First-principles data

When monoclinic ZnLiNaSe₂ (110) [C2/m] (7.6 Å thick film) is calculated with HISS, the valence band maximum below the vacuum level is 6.20 eV.

We ran r2SCAN+D3(BJ) on a sheet of HfTiS4 [C2/m] (3 layers) and found that its valence band maximum below the vacuum level is 6.39 eV.